Simulation summary

Q: What does HSEsol give for Hg27S26Cl (space group No. 216)?
A: The theoretical band gap is 0.00 eV.